pristine Pt(111), reaction MoO2(acac)2 → C10H13MoO6* + H* (by C-H scission; MoO2(acac)2 = bis(acetylacetonato)dioxomolybdenum), 1.67 nm² cell
functional: r2SCAN+rVV10
remark: its electronic state is in doubt
C-H distance at the transition state (a bond that the reaction breaks): 1.35 Å
lower bound on the transition state's imaginary frequency: 741 cm-1
zero-point correction to the transition-state energy (relative to the separated reactants): -0.18 eV